## Nb substituting for Ir in amorphous Ir45Ta55, site-averaged
RPBE on r2SCAN geometries results
remark: not checked against measurements; a learned potential made the glass; some hops differ from the host atom's; only 1 site gave a value; sites were chosen for an easy hop of the host's atom
impurity–vacancy binding energy with a neighboring V_Ir (positive values mean attraction): -0.14 eV